First-principles data

## C₁₂H₁₈As₂O₅ in P1, #1, pressurized to 1.5 GPa
r2SCAN+D3(BJ) results
directionally averaged hole effective mass (harmonic mean): 0.539 m_e

## LaNaCs₂F₆ in I4/m, #87
GGA-PBEsol results
remark: doubtful
directionally averaged hole effective mass (harmonic mean): 6.840 m_e

## AlCsS₂ in R3̄m, #166
WC results
directionally averaged hole effective mass (harmonic mean): 0.601 m_e

## FeCdRbCsH₆ in P3m1, #156, at the lattice parameters of CsRbMgFeH₆
DFT-LDA results
remark: doubtful
directionally averaged hole effective mass (harmonic mean): 6.334 m_e